{"compound": "NbMo₂Se₄Te₂", "space_group": "P-6m2", "system": "+1.6% uniaxial strain along [11-20]", "method": "rev-vdW-DF2", "volume [Å³/atom]": 23.1}
{"compound": "SnVF₅", "space_group": "Immm", "system": "no spin", "method": "LDA", "density of states within about 0.4 eV of the Fermi level [states/eV per atom]": 0.920}
{"compound": "Nb₃MoAl₂B₂", "space_group": "P3m1", "method": "GGA-PBEsol", "volume [Å³/atom]": 14.6}
{"compound": "In₂Al₄P₃Sb₃", "space_group": "P3m1", "system": "-3% biaxial strain in the (0001) plane, other dimensions held", "method": "SCAN0", "calculated band gap [eV]": 0.79}
{"compound": "InMn₂Rh₃", "space_group": "P4/mmm", "system": "-0.8% uniaxial strain along [001]", "method": "GGA-PBEsol", "energy relative to the unstrained cell [meV/atom]": 0.484, "uniaxial stress, positive in tension [GPa]": -1.334}
{"compound": "CoTi2Cu2", "space_group": "P-3m1", "method": "r²SCAN", "magnetic moment [μB/atom]": 0.34}
{"compound": "InGa₆As₇", "space_group": "R3m", "system": "-2.4% biaxial strain in the (0001) plane", "method": "r²SCAN", "calculated smallest direct gap [eV]": 0.511}
{"compound": "ordered Ta₁.₅Nb₀.₅O₅", "space_group": "Cm", "method": "vdW-DF-cx", "remark": "doubtful", "electron effective mass [m_e]": 0.42}
{"compound": "Ga4Al3P6As", "space_group": "R3m", "system": "+0.5% biaxial strain in the (10-10) plane", "method": "HSE", "calculated band gap [eV]": 2.02}
{"compound": "Pb₃CdSe₄", "space_group": "Amm2", "system": "at 4 GPa", "method": "rev-vdW-DF2", "onset of strong absorption (10 per μm) [eV]": 1.366, "reflectance at 589 nm [%]": 52.54, "refractive index at 193 nm": 1.023, "extinction coefficient at 193 nm": 1.892}
{"compound": "Nb₄WSe₁₀", "space_group": "R3m", "method": "GFN1-xTB (tight binding)", "density of states within about 0.4 eV of the Fermi level [states/eV per atom]": 0.863}
{"compound": "AuCu₅Sn₂", "space_group": "Pmm2", "method": "r²SCAN", "formation energy [eV/atom]": 0.02}
{"compound": "tantalum diarsenide", "space_group": "C2/m", "system": "-1.5% uniaxial strain along [010]", "method": "SOGGA", "energy relative to the unstrained cell [meV/atom]": 2.620, "uniaxial stress, positive in tension [GPa]": -3.251}
{"compound": "Ni₇Sn", "space_group": "Fm-3m", "method": "GAM", "magnetic moment [μB/atom]": 0.37}
{"compound": "Ti₃Ru₂Al", "space_group": "P4/mmm", "system": "on the lattice of Ti3Cu2Al", "method": "HSE", "density of states within about 0.2 eV of the Fermi level [states/eV per atom]": 0.590, "shear modulus (Hill average) [GPa]": 79.58, "Young's modulus (Hill average) [GPa]": 206.4, "elastic constant C11 [GPa]": 413.8, "elastic constant C12 [GPa]": 50.64, "elastic constant C13 [GPa]": 114.2}
{"compound": "Ag₂ZnSiTe₄", "space_group": "I-4", "method": "HSE", "volume [Å³/atom]": 30.1}